Formula	Symmetry	Method	Calculated least direct gap [eV]	Calculated band gap with spin-orbit coupling [eV]
La₂PdS₃	#15	DFT-HSE06	1.79	1.67